Hg2CdSe2S (Cmc21) by r2SCAN + spin-orbit coupling (remark: The undoped crystal's own electrons and holes change the coefficient by 10 μV/K or more up to 10¹⁹ per cm³ at 300 K, up to 10¹⁹ at 600 K and up to 10²⁰ at 900 K, and the second set's often at heavier doping and lower temperature too. Those values, of which some even have their sign reversed, hang on the gap, and on giving electrons and holes the same relaxation time. r2SCAN usually makes a gap too narrow. HSE06 gives these bands a gap of 0.54 eV) → Seebeck coefficient S (undoped, DOS scattering, 300 K) -93 uV/K, Seebeck coefficient S (undoped, DOS scattering, 600 K) -48 uV/K, Seebeck coefficient S (undoped, DOS scattering, 900 K) -39 uV/K